Relaxed structures from a DFT study of the Si vacancy at the C core of the 90° Shockley partial in SiC (F-43m)

They can include metastable forms and reference structures, such as a clean host or a free molecule. Learned potentials proposed many of the starting structures, and made any amorphous part.

The defect in the dipole's cell (C288Si287), relaxed in r2SCAN:
575
Lattice="15.0888 -15.1411 0.0158 16.9147 15.1411 -0.0209 0 0 12.3218" pbc="T T T"
Si 17.451 -12.285 0.011
C 8.44 -7.883 0.012
Si 15.607 -7.257 0.005
C 15.649 -5.365 0.005
C 20.939 -5.372 0.007
Si 22.714 -4.774 0.026
Si 6.6 -4.691 0.009
Si 17.439 -4.733 0.003
C 27.865 -2.959 0.025
C 22.787 -2.88 0.03
C 6.524 -2.801 0.005
C 17.55 -2.844 0
Si 2.873 -2.193 0.012
Si 14.038 -2.199 0.002
C 2.61 -0.307 0.033
C 14.297 -0.316 0.003
Si 0.803 0.32 0.006
Si 6.047 0.363 0.017
C 27.227 2.13 -0.004
C 16.276 2.209 -0.003
Si 12.822 2.895 -0.001
C 18.151 4.734 -0.002
C 23.536 4.697 0.023
C 12.866 4.76 0.005
Si 25.344 5.325 -0.003
Si 14.629 5.371 0.002
Si 19.946 5.359 0
C 9.339 7.24 -0.002
C 14.638 7.247 0.007
C 19.965 7.257 -0.001
Si 11.104 7.844 0.019
Si 16.401 7.884 0
Si 21.753 7.895 0.003
C 11.085 9.706 0.048
C 16.365 9.771 -0.002
C 21.73 9.795 -0.005
Si 12.838 10.326 0.015
Si 18.127 10.409 -0.007
C 18.03 12.298 -0.013
Si 14.474 12.9 -0.01
Si 10.914 0.499 0.138
Si 23.504 2.757 0.051
Si 24.569 -2.287 0.169
C 25.18 -0.618 0.926
Si 8.812 0.505 1.165
C 9.411 -2.732 1.448
C 26.644 -0.534 1.412
C 13.038 -12.941 1.544
Si 14.803 -12.299 1.549
C 14.732 -10.409 1.547
C 20.028 -10.366 1.53
Si 11.124 -9.809 1.549
Si 16.501 -9.772 1.547
C 11.128 -7.889 1.544
C 16.491 -7.885 1.545
C 21.776 -7.881 1.538
Si 12.928 -7.256 1.546
Si 18.263 -7.25 1.544
C 12.968 -5.354 1.546
C 18.298 -5.367 1.544
C 7.55 -5.295 1.545
Si 9.368 -4.66 1.506
Si 14.775 -4.731 1.545
Si 20.074 -4.75 1.546
C 20.164 -2.865 1.54
C 14.885 -2.838 1.547
Si 11.341 -2.152 1.526
Si 16.704 -2.205 1.538
C 22.196 -0.379 1.49
C 16.943 -0.319 1.524
Si 18.768 0.312 1.494
Si 30.162 0.306 1.516
C 3.255 2.23 1.533
C 13.646 2.217 1.54
C 18.955 2.201 1.526
C 8.445 2.318 1.466
Si 26.257 2.718 1.544
Si 15.423 2.846 1.539
Si 20.784 2.808 1.53
Si 4.978 2.905 1.516
Si 10.197 2.945 1.524
C 15.494 4.732 1.542
C 20.841 4.713 1.538
C 26.237 4.661 1.534
C 10.217 4.793 1.538
Si 6.694 5.403 1.508
Si 11.988 5.376 1.545
Si 17.272 5.367 1.538
C 17.29 7.258 1.54
C 22.663 7.26 1.545
Si 19.069 7.894 1.538
C 19.041 9.789 1.535
Si 15.466 10.389 1.54
Si 20.82 10.435 1.534
C 15.376 12.275 1.531
Si 17.11 12.929 1.526
C 16.881 14.819 1.52
Si 23.546 -7.294 1.551
Si 7.543 -7.229 1.554
C 23.546 -5.446 1.562
Si 25.297 -4.85 1.628
C 3.824 -2.809 1.555
Si 27.005 -2.377 1.581
Si 21.942 -2.268 1.556
Si 5.609 -2.141 1.568
C 5.333 -0.255 1.613
C 11.758 -0.3 1.589
Si 3.476 0.345 1.564
Si 13.502 0.326 1.558
C 24.374 2.104 1.63
Si 22.646 5.338 1.561
C 11.989 7.238 1.558
Si 13.751 7.86 1.551
C 13.721 9.732 1.558
C 25.285 -3.011 1.726
Si 23.925 0.238 1.931
C 9.091 -0.276 2.893
Si 8.602 -2.103 3.02
C 29.296 -0.343 3.032
Si 21.343 0.269 3.018
Si 27.437 0.253 2.999
Si 7.574 2.947 3.014
C 7.577 4.802 3.042
C 15.707 -12.927 3.089
Si 17.458 -12.286 3.092
C 12.046 -10.423 3.087
C 17.391 -10.402 3.086
Si 13.83 -9.784 3.086
Si 19.147 -9.76 3.081
C 8.44 -7.882 3.092
C 13.823 -7.888 3.085
C 19.132 -7.887 3.083
Si 15.608 -7.257 3.085
Si 20.896 -7.272 3.081
Si 10.236 -7.231 3.081
C 15.649 -5.367 3.084
C 20.909 -5.414 3.086
C 10.258 -5.302 3.069
Si 22.675 -4.843 3.095
Si 12.083 -4.705 3.086
Si 17.436 -4.735 3.083
Si 6.652 -4.634 3.091
C 22.685 -3.015 3.094
C 27.871 -2.927 3.126
C 12.168 -2.806 3.095
C 17.542 -2.848 3.079
C 6.646 -2.666 3.091
Si 2.866 -2.195 3.089
Si 14.029 -2.193 3.09
Si 19.334 -2.223 3.076
C 2.62 -0.305 3.088
C 14.299 -0.31 3.11
C 19.551 -0.334 3.053
Si 0.818 0.322 3.072
Si 10.865 0.345 3.091
Si 16.107 0.321 3.083
C 11.012 2.236 3.06
C 16.283 2.209 3.076
C 21.654 2.159 3.089
C 27.24 2.156 3.063
C 5.818 2.353 3.068
Si 18.081 2.841 3.07
Si 29.027 2.817 3.06
Si 12.787 2.851 3.076
C 12.845 4.731 3.084
C 18.155 4.735 3.075
C 23.541 4.686 3.117
Si 25.349 5.329 3.08
Si 9.34 5.398 3.074
Si 14.618 5.356 3.082
Si 19.951 5.362 3.076
C 14.631 7.235 3.088
C 9.338 7.251 3.084
C 19.974 7.268 3.076
Si 11.109 7.841 3.105
Si 16.396 7.879 3.081
Si 21.768 7.913 3.08
C 11.097 9.692 3.136
C 16.363 9.766 3.079
C 21.761 9.835 3.073
Si 12.838 10.339 3.106
Si 18.125 10.407 3.074
C 18.027 12.296 3.067
Si 14.479 12.909 3.069
Si 6.01 0.503 3.215
Si 23.527 2.762 3.17
Si 24.366 -2.343 3.273
C 23.824 -0.507 3.777
Si 8.104 0.511 4.249
C 22.294 -0.497 4.417
C 8.435 2.321 4.549
C 13.034 -12.94 4.625
Si 14.804 -12.301 4.629
C 14.731 -10.41 4.628
C 20.026 -10.362 4.631
Si 11.147 -9.78 4.627
Si 16.501 -9.774 4.627
C 11.139 -7.872 4.621
C 16.488 -7.887 4.626
C 21.778 -7.879 4.622
Si 18.259 -7.254 4.623
Si 23.548 -7.283 4.639
Si 7.542 -7.228 4.632
Si 12.935 -7.248 4.624
C 12.974 -5.352 4.621
C 18.29 -5.375 4.624
C 23.548 -5.428 4.648
C 7.549 -5.297 4.63
Si 20.064 -4.766 4.624
Si 9.366 -4.662 4.621
Si 14.779 -4.731 4.623
C 20.14 -2.892 4.622
C 3.806 -2.827 4.623
C 14.89 -2.842 4.623
C 9.404 -2.733 4.619
Si 21.91 -2.326 4.616
Si 26.968 -2.281 4.643
Si 16.704 -2.205 4.62
Si 5.574 -2.142 4.628
C 26.737 -0.388 4.566
C 16.942 -0.32 4.619
Si 3.414 0.337 4.648
Si 13.438 0.337 4.647
Si 18.742 0.316 4.6
Si 30.162 0.307 4.581
C 3.248 2.23 4.623
C 13.634 2.218 4.62
C 18.945 2.206 4.612
Si 15.42 2.842 4.615
Si 20.769 2.826 4.612
Si 26.337 2.809 4.631
Si 4.974 2.911 4.62
Si 10.191 2.9 4.598
C 15.492 4.728 4.62
C 20.834 4.726 4.618
C 26.276 4.714 4.616
C 10.213 4.765 4.609
Si 6.696 5.401 4.594
Si 11.983 5.365 4.627
Si 17.271 5.364 4.616
Si 22.641 5.351 4.636
C 11.988 7.23 4.641
C 17.289 7.254 4.618
C 22.661 7.268 4.622
Si 13.751 7.856 4.63
Si 19.067 7.89 4.616
C 13.725 9.728 4.635
C 19.037 9.783 4.612
Si 15.468 10.39 4.62
Si 20.814 10.428 4.611
C 15.38 12.28 4.611
Si 17.116 12.931 4.607
C 16.893 14.823 4.591
Si 25.305 -4.827 4.688
C 25.284 -2.974 4.748
Si 11.298 -2.155 4.651
C 5.159 -0.28 4.682
C 11.577 -0.27 4.694
C 24.555 2.15 4.727
Si 24.993 0.265 4.97
C 7.823 -0.282 5.96
Si 21.503 0.268 6.043
C 10.273 -5.326 6.15
Si 8.32 -2.135 6.093
C 19.631 -0.335 6.102
C 29.361 -0.344 6.133
Si 27.568 0.26 6.093
C 21.681 2.168 6.126
C 5.87 2.258 6.145
Si 7.584 2.935 6.102
C 7.576 4.791 6.128
Si 9.342 5.386 6.149
C 18.034 12.298 6.15
Si 14.477 12.902 6.149
C 15.703 -12.927 6.173
Si 17.453 -12.284 6.174
C 12.05 -10.415 6.17
C 17.391 -10.397 6.169
Si 13.833 -9.779 6.17
Si 19.145 -9.742 6.163
C 8.441 -7.876 6.173
C 13.823 -7.883 6.167
C 19.137 -7.868 6.164
Si 15.608 -7.255 6.167
Si 20.907 -7.252 6.163
Si 10.241 -7.238 6.162
C 15.648 -5.364 6.166
C 20.932 -5.379 6.168
Si 22.705 -4.783 6.186
Si 6.6 -4.689 6.169
Si 12.093 -4.715 6.162
Si 17.436 -4.734 6.165
C 22.76 -2.896 6.188
C 27.855 -2.926 6.174
C 6.524 -2.799 6.166
C 12.199 -2.824 6.161
C 17.544 -2.844 6.162
Si 2.875 -2.193 6.174
Si 14.038 -2.199 6.164
Si 19.342 -2.219 6.154
C 2.613 -0.306 6.197
C 14.298 -0.316 6.165
Si 0.809 0.322 6.171
Si 16.097 0.32 6.152
Si 6.047 0.363 6.178
C 16.275 2.208 6.157
C 27.26 2.157 6.165
C 11.069 2.344 6.153
Si 18.074 2.843 6.15
Si 23.533 2.777 6.2
Si 29.038 2.829 6.155
Si 12.822 2.894 6.16
C 18.149 4.734 6.157
C 23.54 4.7 6.172
C 12.866 4.759 6.167
Si 25.347 5.338 6.158
Si 14.63 5.37 6.163
Si 19.943 5.362 6.156
C 9.34 7.242 6.16
C 14.64 7.244 6.167
C 19.964 7.26 6.157
Si 11.105 7.849 6.183
Si 16.402 7.883 6.16
Si 21.751 7.901 6.158
C 11.086 9.712 6.212
C 16.368 9.77 6.159
C 21.729 9.799 6.152
Si 12.834 10.345 6.17
Si 18.13 10.409 6.154
Si 24.528 -2.317 6.339
Si 10.914 0.499 6.299
C 25.062 -0.49 6.781
Si 8.812 0.505 7.327
C 26.587 -0.503 7.482
C 9.412 -2.73 7.609
C 22.172 -0.366 7.639
C 8.446 2.319 7.627
C 13.042 -12.94 7.711
Si 14.806 -12.298 7.714
C 14.733 -10.408 7.71
C 20.028 -10.365 7.692
Si 11.126 -9.804 7.71
Si 16.502 -9.772 7.709
C 11.129 -7.886 7.706
C 16.491 -7.884 7.706
C 21.777 -7.879 7.7
Si 12.929 -7.254 7.708
Si 23.547 -7.291 7.713
Si 7.543 -7.223 7.715
Si 18.263 -7.249 7.705
C 12.969 -5.353 7.708
C 18.298 -5.367 7.705
C 23.547 -5.441 7.723
C 7.55 -5.291 7.706
Si 9.369 -4.658 7.668
Si 14.776 -4.73 7.707
Si 20.074 -4.748 7.707
C 20.161 -2.863 7.702
C 3.824 -2.809 7.717
C 14.885 -2.837 7.709
Si 21.936 -2.259 7.716
Si 26.976 -2.343 7.72
Si 11.341 -2.152 7.687
Si 16.704 -2.205 7.702
Si 5.61 -2.141 7.729
C 16.943 -0.318 7.69
Si 3.477 0.345 7.728
Si 13.503 0.326 7.72
Si 18.767 0.313 7.661
Si 30.165 0.308 7.679
C 3.256 2.231 7.696
C 13.646 2.216 7.701
C 18.953 2.203 7.683
Si 26.254 2.735 7.705
Si 15.424 2.846 7.7
Si 20.779 2.817 7.678
Si 4.978 2.906 7.678
Si 10.197 2.945 7.686
C 15.495 4.731 7.702
C 20.837 4.722 7.691
C 26.238 4.671 7.694
C 10.217 4.794 7.7
Si 6.695 5.404 7.669
Si 11.988 5.376 7.706
Si 17.273 5.367 7.699
Si 22.64 5.36 7.703
C 11.99 7.239 7.719
C 17.291 7.257 7.701
C 22.66 7.274 7.697
Si 13.752 7.86 7.707
Si 19.07 7.894 7.698
C 13.723 9.731 7.707
C 19.042 9.789 7.697
Si 15.467 10.388 7.699
Si 20.82 10.436 7.694
C 15.376 12.274 7.688
Si 17.111 12.928 7.688
C 16.882 14.819 7.685
Si 25.297 -4.836 7.79
C 5.334 -0.254 7.775
C 11.758 -0.3 7.75
C 24.364 2.146 7.785
C 25.273 -2.992 7.88
Si 23.922 0.288 8.012
C 9.091 -0.275 9.054
Si 27.356 0.245 9.122
C 12.039 -10.432 9.247
C 17.392 -10.401 9.248
Si 13.826 -9.788 9.248
Si 19.147 -9.758 9.242
C 13.821 -7.891 9.246
C 19.134 -7.884 9.244
Si 15.607 -7.258 9.246
Si 20.899 -7.267 9.242
Si 10.235 -7.23 9.243
C 15.65 -5.367 9.245
C 20.914 -5.406 9.247
C 10.258 -5.301 9.231
Si 12.083 -4.705 9.247
Si 17.438 -4.733 9.245
C 17.547 -2.846 9.243
Si 19.341 -2.218 9.24
Si 8.602 -2.102 9.182
C 19.566 -0.329 9.221
C 29.266 -0.349 9.179
Si 0.814 0.322 9.237
Si 16.109 0.322 9.248
Si 21.36 0.29 9.177
C 27.215 2.14 9.22
C 11.013 2.236 9.221
C 16.284 2.209 9.238
C 21.639 2.181 9.238
C 5.819 2.353 9.23
Si 18.082 2.842 9.231
Si 29.013 2.805 9.223
Si 7.575 2.948 9.176
Si 12.788 2.851 9.237
C 12.845 4.731 9.244
C 18.157 4.736 9.236
C 7.577 4.802 9.204
Si 25.342 5.334 9.239
Si 9.34 5.399 9.235
Si 14.618 5.356 9.242
Si 19.952 5.364 9.236
C 14.631 7.235 9.246
C 9.338 7.252 9.245
C 19.975 7.269 9.237
Si 16.397 7.878 9.241
Si 21.768 7.915 9.24
C 16.362 9.766 9.239
C 21.761 9.837 9.234
Si 18.125 10.406 9.235
C 18.026 12.295 9.228
Si 14.469 12.903 9.22
C 15.708 -12.927 9.252
Si 17.458 -12.286 9.255
C 8.44 -7.878 9.253
Si 22.682 -4.83 9.256
Si 6.652 -4.632 9.253
C 22.702 -2.996 9.255
C 27.867 -2.946 9.253
C 12.168 -2.806 9.257
C 6.646 -2.665 9.253
Si 2.865 -2.196 9.251
Si 14.029 -2.192 9.252
C 2.618 -0.305 9.251
C 14.3 -0.31 9.273
Si 10.864 0.346 9.252
Si 23.481 2.825 9.285
C 23.522 4.734 9.254
Si 11.107 7.842 9.265
C 11.094 9.695 9.293
Si 12.838 10.331 9.25
Si 24.393 -2.307 9.432
Si 6.011 0.503 9.377
C 23.798 -0.47 9.79
Si 8.104 0.511 10.411
C 22.382 -0.467 10.561
C 26.872 -0.512 10.711
Si 30.131 0.299 10.743
C 8.435 2.321 10.71
C 13.023 -12.947 10.784
Si 14.796 -12.306 10.79
C 14.727 -10.414 10.789
C 20.027 -10.361 10.791
Si 11.134 -9.794 10.787
Si 16.499 -9.775 10.788
C 11.135 -7.88 10.782
C 16.489 -7.887 10.787
C 21.779 -7.876 10.783
Si 12.932 -7.254 10.785
Si 18.261 -7.252 10.784
Si 23.548 -7.281 10.8
Si 7.542 -7.228 10.794
C 12.973 -5.355 10.782
C 18.297 -5.371 10.785
C 23.55 -5.423 10.808
C 7.549 -5.297 10.792
Si 20.073 -4.757 10.785
Si 25.305 -4.826 10.848
Si 9.366 -4.662 10.783
Si 14.778 -4.732 10.785
C 20.16 -2.88 10.784
C 3.806 -2.828 10.785
C 14.892 -2.842 10.785
C 9.404 -2.733 10.78
Si 21.939 -2.308 10.78
Si 27.005 -2.342 10.796
Si 11.298 -2.155 10.812
Si 16.707 -2.205 10.783
Si 5.574 -2.142 10.789
C 5.159 -0.28 10.843
C 16.948 -0.319 10.782
Si 3.414 0.337 10.809
Si 13.438 0.337 10.808
Si 18.753 0.317 10.765
C 3.249 2.231 10.784
C 13.635 2.218 10.781
C 18.945 2.207 10.775
C 24.448 2.368 10.819
Si 15.421 2.843 10.777
Si 20.765 2.829 10.773
Si 26.291 2.752 10.78
Si 4.974 2.911 10.781
Si 10.192 2.9 10.759
C 15.492 4.73 10.781
C 20.834 4.727 10.782
C 26.261 4.693 10.775
C 10.213 4.765 10.77
Si 6.697 5.403 10.755
Si 11.982 5.365 10.787
Si 17.273 5.364 10.778
Si 22.639 5.356 10.798
C 11.988 7.229 10.8
C 17.289 7.254 10.78
C 22.66 7.271 10.786
Si 13.751 7.855 10.789
Si 19.068 7.888 10.779
C 13.722 9.725 10.791
C 19.037 9.781 10.774
Si 15.464 10.389 10.779
Si 20.814 10.426 10.774
C 15.371 12.279 10.768
Si 17.108 12.93 10.766
C 16.877 14.822 10.75
C 25.293 -2.962 10.904
C 11.576 -0.27 10.855
C 7.823 -0.283 12.121
Si 21.543 0.27 12.207
C 15.701 -12.928 12.332
C 12.04 -10.428 12.329
C 17.391 -10.397 12.329
Si 13.826 -9.786 12.33
Si 19.145 -9.741 12.324
C 13.82 -7.888 12.327
C 19.139 -7.866 12.325
Si 10.239 -7.243 12.323
Si 20.91 -7.249 12.323
C 10.273 -5.329 12.31
Si 12.092 -4.717 12.322
C 12.198 -2.825 12.321
Si 19.351 -2.216 12.314
Si 8.32 -2.136 12.253
C 19.655 -0.335 12.261
C 29.333 -0.348 12.299
Si 27.494 0.238 12.264
Si 16.097 0.321 12.312
C 21.67 2.163 12.294
C 5.87 2.258 12.306
C 11.069 2.344 12.314
Si 18.076 2.844 12.314
Si 29.017 2.812 12.311
Si 7.584 2.934 12.263
C 7.576 4.79 12.289
Si 9.342 5.385 12.309
